First-principles data

| Formula | Symmetry | System | Method | Voronoi spin population of the atom [electrons] |
|---|---|---|---|---|
| 4H-silicon carbide | P6_3mc, #186 | pair made of aluminum substituting for silicon and an interstitial oxygen atom, 4H polytype, charge 0, spin 1/2, on the quasi-cubic site of Si, about Cs symmetry, nucleus: Si with 4 C at 1.82 to 1.88 Å, 1.82 Å from the atom with the most spin, mean of 2 alike | r2SCAN on HSE06 geometries | 0.002 |